DFT results

baddeleyite-type hafnium oxide, point defect Cᵢ, charge +1, spin 1/2, about C1 symmetry, nucleus: Hf with 7 O at 2.07 to 2.22 Å and 1 C at 2.39 Å, 2.39 Å from the atom with the most spin
functional: DD-PBE0 on HSE06 geometries
remark: the isotropic part lacks core polarization
¹⁷⁷Hf Fermi contact hyperfine interaction: -20.7 MHz
axial part (A∥ − A_iso)/2 of the ¹⁷⁷Hf hyperfine tensor: 3.85 MHz